First-principles data

Task: estimate the r²SCAN + T-matrix and Boltzmann transport result for interstitial C in β-Si3N4 (space group P63/m) (charge -2, no free-carrier scattering, 1e20 defects/cm³, averaged over directions) (remark: this method missed its lab check on dopants that give free carriers; the defect's scattering is probably a little low; this method makes the pure crystal's conductivity far too high).
Answer: added lattice thermal resistivity Δ(1/κL) at 300 K 7.4 m K/kW